Computed values

We ran HISS on As on O's site in monoclinic HfO2 [P21/c] (on the O site with 3 Hf neighbours at a mean 2.08 Å, net spin 0 μB at charge +7 and 1 μB at charge +6) (remark: it has rearranged away from the named sites; one charge is never the lowest (negative U); an unsure charge correction; the host also self-traps holes; such values missed their lab check) and found that its vertical emission energy if radiative (hole capture at charge +6) is 0.26 eV and its vertical photoionization energy (hole release from charge +7) is 5.27 eV. When a titanium interstitial in 4H-SiC [P6_3mc] (spin state with total moment 3 μB for defect charge +1 and 2 μB for defect charge 0) is calculated with HISS (remark: the spin is unsure; such values missed their lab check), the vertical emission energy if radiative (electron capture at charge +1) is 0.06 eV, the vertical photoionization energy (electron release from charge 0) is 0.67 eV, the vertical emission energy if radiative (hole capture at charge 0) is 3.01 eV and the vertical photoionization energy (hole release from charge +1) is 3.62 eV. We ran DD-r²SCAN on a hydrogen interstitial next to a boron dopant on a silicon site in beta-Si3N4 (net magnetization 1 μB (q = -1), 0 μB (q = -2), metastable geometry for q = -2) (remark: one charge is never the lowest (negative U); it has rearranged away from the named sites; the pair isn't bound at some charges; such values missed their lab check) and found that its vertical emission energy if radiative (electron capture at charge -1) is 1.32 eV, its vertical photoionization energy (electron release from charge -2) is 5.33 eV, its vertical emission energy if radiative (hole capture at charge -2) is 1.62 eV and its vertical photoionization energy (hole release from charge -1) is 5.63 eV. When a phosphorus dopant on an oxygen site in α-quartz SiO2 [P3_221] (spin state with total moment 0 μB for defect charge +3 and 1 μB for defect charge +2) is calculated with HISS (remark: it has rearranged away from the named sites; one charge is never the lowest (negative U); a lower electronic state was found; an unsure charge correction; such values missed their lab check), the vertical emission energy if radiative (electron capture at charge +3) is 4.27 eV and the vertical photoionization energy (hole release from charge +3) is 4.70 eV. We ran HISS on a vacancy of N in Si2N2O [Cmc21] (net spin 1 μB at charge 0 and 0 μB at charge -1) (remark: the same atoms are lower as another defect; such values missed their lab check) and found that its vertical emission energy if radiative (electron capture at charge 0) is 1.81 eV, its vertical photoionization energy (electron release from charge -1) is 4.55 eV, its vertical emission energy if radiative (hole capture at charge -1) is 2.88 eV and its vertical photoionization energy (hole release from charge 0) is 5.62 eV. When an oxygen interstitial next to substitutional selenium in diamond cubic Si (spin state with total moment 1 μB for defect charge +1 and 0 μB for defect charge 0) is calculated with HSE06 (remark: such energies were too low in their lab check), the vertical emission energy if radiative (electron capture at charge +1) is 0.16 eV, the vertical photoionization energy (electron release from charge 0) is 0.21 eV, the vertical emission energy if radiative (hole capture at charge 0) is 0.93 eV and the vertical photoionization energy (hole release from charge +1) is 0.98 eV. We ran DD-r²SCAN on Ir on Ga's site in wurtzite GaN [P63mc] (net spin 0 μB at charge +2 and 1 μB at charge +1) (remark: such values missed their lab check) and found that its vertical emission energy if radiative (electron capture at charge +2) is 1.50 eV, its vertical photoionization energy (electron release from charge +1) is 2.80 eV, its vertical emission energy if radiative (hole capture at charge +1) is 0.89 eV and its vertical photoionization energy (hole release from charge +2) is 2.19 eV.